DFT results

Calculations on CrTlNaO4 (space group #11) with r²SCAN yield an electron mass (along b) of 3.4 m_e, an electron mass (at 2° from a) of 4.5 m_e and an electron mass (at 2° from the normal to the ab plane) of 11 m_e. Calculations on AgPSe4 (space group #15) with r2SCAN+rVV10 yield an electron mass (at 17° from a) of 0.64 m_e, an electron mass (along b) of 1.4 m_e and an electron mass (at 17° from the normal to the ab plane) of 3.9 m_e. With r2SCAN+rVV10, we obtain for TcCdCl6 (space group #162) an electron mass (in the ab plane) of 27 m_e and an electron mass (along c) of 17 m_e. Calculations on NaLiHgO2 (space group P3m1) with r²SCAN yield an electron mass (in the ab plane) of 0.22 m_e and an electron mass (along c) of 0.21 m_e. Calculations on DyLiO2 (space group #62) with r²SCAN yield an electron mass (along b) of 0.55 m_e, an electron mass (along c) of 1.2 m_e and an electron mass (along a) of 3.2 m_e. Calculations on BiFeSc2O6 (space group R3) with r2SCAN+U yield an electron mass (in the ab plane) of 33 m_e and an electron mass (along c) of 24 m_e. Calculations on BiMgBaF (space group #129) with r2SCAN+rVV10 yield an electron mass (in the ab plane) of 0.27 m_e and an electron mass (along c) of 1.1 m_e. Calculations on RuNa5O5 (space group #12) with r²SCAN yield an electron mass (along b) of 0.11 m_e and an electron mass (at 27° from the normal to the ab plane) of 6.6 m_e. With r2SCAN+U, we obtain for MnCoTl2Cl6 (space group #2) an electron mass (at 10° from [1−11]) of 14 m_e, an electron mass (at 6° from [111]) of 15 m_e and an electron mass (at 12° from [1−1−1]) of 30 m_e. With r2SCAN+rVV10, we obtain for C13H7F6N5 (space group C2/c) an electron mass (at 24° from the normal to the ab plane) of 2.3 m_e, an electron mass (at 2° from [10−1]) of 2.7 m_e and an electron mass (along b) of 4.3 m_e. Calculations on BaBiO(BO3) (space group C2/m) with r²SCAN yield an electron mass (at 2° from the normal to the ab plane) of 0.47 m_e, an electron mass (along b) of 1.1 m_e and an electron mass (at 2° from a) of 1.6 m_e. Calculations on AmI3O9 (space group #14) with r²SCAN yield an electron mass (along b) of 24 m_e. Calculations on Al4CaSi2O11 (space group #9) with r²SCAN yield an electron mass (at 2° from the normal to the bc plane) of 0.41 m_e, an electron mass (along b) of 0.42 m_e and an electron mass (at 2° from c) of 0.52 m_e. Calculations on α-KGdW with r²SCAN yield an electron mass (at 4° from the normal to the ab plane) of 1.3 m_e, an electron mass (at 4° from a) of 6.2 m_e and an electron mass (along b) of 24 m_e. Calculations on AgAsO3 (space group #12) with r²SCAN yield an electron mass (along b) of 0.29 m_e, an electron mass (along c) of 0.29 m_e and an electron mass (normal to the bc plane) of 0.32 m_e. Calculations on Li3Fr2Br5 (space group #12) with r2SCAN+rVV10 yield an electron mass (along b) of 0.32 m_e, an electron mass (along a) of 0.36 m_e and an electron mass (normal to the ab plane) of 0.38 m_e. With r²SCAN, we obtain for Ag5F7 (space group #2) an electron mass (at 9° from [1−11]) of 1.4 m_e, an electron mass (at 26° from [1−1−1]) of 4.0 m_e and an electron mass (at 25° from the normal to the bc plane) of 24 m_e. Calculations on BaCrAs2O8 (space group #12) with r2SCAN+U yield an electron mass (along a) of 1.6 m_e and an electron mass (along b) of 3.9 m_e. Calculations on Na2DyYS4 (space group P2/m) with r²SCAN yield an electron mass (at 4° from the normal to the ab plane) of 0.74 m_e and an electron mass (across that direction) of 0.51 m_e. With r2SCAN+rVV10, we obtain for Tl2RbSeF (space group #11) an electron mass (along b) of 0.31 m_e, an electron mass (at 8° from a) of 0.47 m_e and an electron mass (at 8° from the normal to the ab plane) of 0.77 m_e. Calculations on aurous chloride (space group #141) with r2SCAN+rVV10 yield an electron mass (in the ab plane) of 0.20 m_e and an electron mass (along c) of 0.18 m_e. With r²SCAN, we obtain for Zr2As2O12S (space group #9) an electron mass (at 4° from c) of 6.3 m_e, an electron mass (along b) of 9.1 m_e and an electron mass (at 4° from the normal to the bc plane) of 15 m_e. Calculations on Mn3K2O7 (space group #2) with r2SCAN+U yield an electron mass (at 11° from the normal to the ab plane) of 3.0 m_e, an electron mass (at 8° from [110]) of 4.5 m_e and an electron mass (at 10° from [1−10]) of 11 m_e. Calculations on Cu6PS5Br (space group #161) with r²SCAN yield an electron mass (in the ab plane) of 0.69 m_e and an electron mass (along c) of 0.46 m_e. Calculations on NaTlV2Cl8 (space group R-3) with r2SCAN+U+rVV10 yield an electron mass (in the ab plane) of 9.2 m_e and an electron mass (along c) of 9.4 m_e. Calculations on Sn2MnSr2O8 (space group #12) with r2SCAN+U yield an electron mass (at 30° from the normal to the ab plane) of 5.1 m_e, an electron mass (along b) of 13 m_e and an electron mass (at 10° from [10−1]) of 13 m_e. With r²SCAN, we obtain for GdS2H (space group #11) an electron mass (at 3° from a) of 1.2 m_e, an electron mass (at 3° from the normal to the ab plane) of 1.7 m_e and an electron mass (along b) of 1.7 m_e. Calculations on PuCoPbO6 (space group #163) with r2SCAN+U yield an electron mass (in the ab plane) of 9.1 m_e. With r2SCAN+rVV10, we obtain for Ag2CeBa2Se5 (space group #12) an electron mass (along b) of 6.3 m_e. With r2SCAN+rVV10, we obtain for VMoSe4 (space group P-6m2) an electron mass (in the ab plane) of 0.84 m_e. With r2SCAN+rVV10, we obtain for Cs2NaRuCl6 (space group P-3m1) an electron mass (in the ab plane) of 7.8 m_e. With r2SCAN+U, we obtain for NpNiNa2O6 (space group #139) an electron mass (in the ab plane) of 1.1 m_e.